1. ordered W0.5Mo0.5Te2, two-dimensional structure, biaxially strained in plane by +2.4%: LDA+SOC ionization energy 4.98 eV
2. SnGeBi4Te8, two-dimensional structure, uniaxial strain of +2% in the sheet plane, transverse to the shortest primitive vector: DFT (LDA) (remark: doubtful: the k-points may have missed a band edge, or a crossing of bands) ionization energy 5.38 eV
3. Hf2TiSe6, two-dimensional structure, uniaxial strain of +2% parallel to the shortest primitive vector: r2SCAN+rVV10 ionization energy 5.76 eV
4. Bi2InSbTe6, two-dimensional structure, biaxially strained in plane by +1%: DFT-PBEsol (remark: doubtful) ionization energy 5.25 eV
5. Sn3SSe5, sheet, +2% biaxial strain in its plane: DFT (r2SCAN) (remark: doubtful) ionization energy 6.50 eV
6. BiI3, sheet: DFT-PBE ionization energy 6.60 eV
7. GeSe (germanium monoselenide), two-dimensional structure: DFT-PBE ionization energy 4.56 eV
8. GeSb2SeTe3, two-dimensional structure: PBE0@PBE (remark: doubtful) ionization energy 5.53 eV
9. NiI2 (nickel(II) iodide), two-dimensional structure: hybrid DFT (HSE06) ionization energy 6.43 eV
10. InSe (indium monoselenide), two-dimensional structure: DFT (r2SCAN) ionization energy 6.22 eV
11. MoSSe, two-dimensional structure, uniaxial strain of +2.4% parallel to the shortest primitive vector: hybrid DFT (HSE06) (remark: doubtful) ionization energy 5.70 eV
12. PbI2, sheet: vdW-DF-cx ionization energy 6.15 eV